compound; symmetry; case; method; third- to second-order force ratio F3/F2 in percent at classical thermal displacements; four-phonon scattering as a percentage of all scattering of heat-carrying phonons; 100 × κC/(κP + κC)
CaNiRuO₆; C2; at 300 kelvin; r2SCAN+U; 16; 7; 5